DFT results

Compound; Case; Functional; Remark; Minimum harmonic wavenumber among the band's modes [1/cm]; Harmonic wavenumber of the highest mode in the band [1/cm]
p(2×2)-O on Ir(111) at a quarter monolayer in fcc hollows; "band of the C-H stretch of CH bonded to two C and Ir (the higher in wavenumber of 2 such; 4 modes per cell) at the reacting site after the step RuCp2 → Ru(C5H5)* + C5H5*, 1.0 nm² supercell"; r²SCAN+rVV10; "such values missed their lab check in r2SCAN+rVV10; the product may have lower forms"; 3164; 3194
clean Mo(110); "band of the umbrella of CH3 bonded to C (the higher in wavenumber of 2 such; 2 modes per cell) at the reacting site after the step Ru(dmbd)(CO)3 → Ru(dmbd)(CO)2* + CO* (dmbd = 2,3-dimethylbutadiene), 1.1 nm² supercell"; r²SCAN+rVV10; "such values missed their lab check in r2SCAN+rVV10; the product may have lower forms"; 1392; 1397
α-cristobalite SiO2(101) with 4.9 single silanols per nm²; band of the O-H stretch of weakly hydrogen-bonded OH bonded to Si (2 modes per cell) at the reacting site after the step O-H* + HfCl4 → O-HfCl3* + HCl, 1.6 nm² cell; r²SCAN+rVV10; "such values missed their lab check in r2SCAN+rVV10; the product may have lower forms"; 3777; 3783